At the DFT-r2SCAN level, monoclinic NaPHSe3 (C2/m) shows a density of states effective mass for electrons of 0.50 m_e, a conduction band effective density of states Nc at 300 K of 8.9e+18 per cm³, an energy difference between the first and second conduction bands of 0.12 eV, an effective mass (holes) of 0.93 m_e, a mh* (DOS) of 2.0 m_e and an effective DOS Nv (T = 300 K) of 7e+19 per cm³. At the DFT-r2SCAN level, tetragonal Sr5AgAu2 (I4/mcm) shows a N(EF) of 0.59 per eV per atom. At the DFT-r2SCAN level, rhombohedral Ca2Mg3Zn (R-3m) shows a resistivity × MFP, worst axis of 13.2 ×10⁻¹⁶ Ω m². At the DFT-r2SCAN level, Hf2GaSi (P21/m) shows a calculated bandgap energy of 0.0 eV. At the DFT-r2SCAN level, monoclinic Ir2GeSi (P2_1/c) shows an average Bader volume of Ir of 19.0 Å³, an average Bader volume of Ge of 13.0 Å³ and an average Bader volume of Si of 8.5 Å³. At the r2SCAN+U level, rhombohedral ZnTiW(PO4)3 (R3c) shows a m* of holes parallel to the (001) plane of 5.9 m_e and an effective mass of holes in the c direction of 5.8 m_e. According to DFT-r2SCAN, YSc2MgN (P4/mmm) has a Re εr at 633 nm wavelength of 5.4 and a dielectric loss factor ε″ at 633 nm wavelength of 14. According to r2SCAN+rVV10 shifted to the HSE06 gap, C18H20N8O2Pt (P-1) has a static refractive index n(0) of 1.77, a high-frequency dielectric constant of 3.13, a 589 nm refractive index of 1.81, a static electronic birefringence of 0.260, a birefringence at 589 nm of 0.290 and a reciprocal dispersive power of 26. According to DFT-r2SCAN, La4Zn2S (C2/m) has an average Bader volume of La of 29.4 Å³, an average Bader volume of Zn of 31.4 Å³ and an average Bader volume of S of 26.9 Å³. At the DFT-r2SCAN level, tetragonal Fe3Pd12Au (P4/mmm) shows an atomic volume of 15 Å³ per atom. According to DFT-r2SCAN, WMnRuGa (F-43m) has a W 5d electron count per atom (filled states) of 4.7, a centre of gravity of the occupied W 5d states with respect to the Fermi energy of -3.69 eV, a Mn 3d electron count per atom (filled states) of 6.0, a centre of gravity of the occupied Mn 3d states with respect to the Fermi energy of -1.65 eV, a Ru 4d electron count per atom (filled states) of 7.4 and a centre of gravity of the occupied Ru 4d states with respect to the Fermi energy of -3.42 eV. At the DFT-r2SCAN level, CaPtBi (Pnma) shows a Fermi-level DOS including spin-orbit effects of 0.41 per eV per atom.